First-principles data

At the LDA on r2SCAN+rVV10 geometries level, a freestanding (111)-oriented HfO2 thin film 5 cation layers thick, cut from the ferroelectric orthorhombic Pca2_1 phase (polar axis [001], H2O-covered surfaces (1 H2O/45 Å² each)) (remark: the same calculation in r2SCAN+rVV10 missed its lab check; includes the effect of the field from its faces' net charge) shows a ΔE_ads per H2O vs. the bare slab (exothermic if negative) of -2.053 eV.
At the one-shot HSE06 on r2SCAN+rVV10 orbitals and geometries level, a freestanding (011)-oriented ZrO2 thin film 8 cation layers thick, cut from the ferroelectric orthorhombic Pca2_1 phase (polar axis [001], NH3-covered surfaces (1 NH3/38 Å² each)) (remark: not checked against measurements; includes the effect of the field from its faces' net charge; it may have no barrier to the lower form; rough, as the bare film leaves this phase; only metastable) shows a ΔE_ads per NH3 vs. the bare slab (exothermic if negative) of -0.140 eV.
At the HSE06 on r2SCAN+rVV10 geometries level, a freestanding (011)-oriented Hf0.5Zr0.5O2 thin film 8 cation layers thick, cut from the ferroelectric orthorhombic Pca2_1 phase (polar axis along c, alternating Hf and Zr planes, 2 OH⁻ adsorbed on the positive surface and 2 H⁺ on the negative surface per 37 Å² cell) (remark: not checked against measurements; includes the effect of the field from its faces' net charge; rough, as the bare film leaves this phase) shows a reaction energy relative to the bare film per pair of charges added to the surfaces, with uptake of H2O (negative if favorable) of -0.416 eV.